Simulation summary

According to optB88-vdW, MoSn₂ (0001) in No. 180 (12.3 Å slab) has a computed electronic band gap of 0.00 eV.

At the GGA-PBE level, GaAl₂Sb₃ (11-20) in No. 156 (4.4 Å slab) shows an electron affinity (EA) of 3.73 eV.

At the GGA-PBEsol level, neutral antisite Al on the In sublattice (Al(In)) (site 3 of 4) in ordered In₀.₈Al₀.₂As₀.₂P₀.₈ in No. 8 (30-atom supercell, elemental reference states) shows an E_form of -0.63 eV.

According to r2SCAN meta-GGA, the (010) surface of TiVO4 in Cmmm (13.1 Å film) has a DOS within ~0.2 eV of E_F of 0.292 states/eV per atom, a spin polarization P close to the Fermi level of 100 % and a maximum site-projected spin moment of 0.907 μ_B.

According to GGA-PBE, ordered Na₀.₅Li₀.₅AlS₂ (11-20) in No. 156 (7.7 Å slab) has a surface formation energy of 0.07 J/m^2.

According to GGA-PBEsol, a neutral Si-on-W antisite in W2MoSi6 in C222 (36-atom cell, from the pure elements) has an E_form of 4.27 eV.

According to PW91, the (10-10) surface of Hf3As2S3 in P-62m (6.2 Å film) (remark: doubtful: it includes the strain energy of another functional's geometry) has a surface formation energy of 1.59 J/m^2.

According to rev-vdW-DF2, a two-dimensional crystal of MoSeTe in No. 8 (1-layer) (remark: doubtful) has an electron affinity (EA) of 4.40 eV.